First-principles data

Q: What does r²SCAN+rVV10 give for tetragonal Mg2Zr2PdAuIn2 (#115)?
A: The R at 589 nm is 44.74 %, the n(589 nm) is 2.806, the extinction coefficient k at 589 nm is 2.414, the n(193 nm) is 1.396 and the extinction coefficient k at 193 nm is 2.584.

Q: What does EAM (force field) give for Pt3Ni4Cu (I4/mmm)?
A: The cell volume per atom is 12.1 Å³/atom.

Q: What does HSE06 give for tetragonal MgNa2SnSe4 (#82) (remark: doubtful: it relaxed to a cell whose proportions differ from the given one's by over 8%)?
A: The effective mass of electrons is 0.29 m0.

Task: estimate the PBEsol+D3(BJ) result for tetragonal SrAu2Ga2 (#129).
Answer: electronic density of states near the Fermi level (within about 0.2 eV) 0.428 states/eV per atom